Compound & Space group & Functional & Result \\
\hline
monoclinic AgInAl$_4$Te$_8$ & No. 5 & r2SCAN with the gap of HSE06, with independent particles & k$_{film}$(193 nm) 2.25; film refractive index at 193 nm 1.74 \\
stannite Cu$_2$ZnSiTe$_4$ & No. 121 & r²SCAN & clamped-ion dielectric permittivity ε(∞) 11.11 \\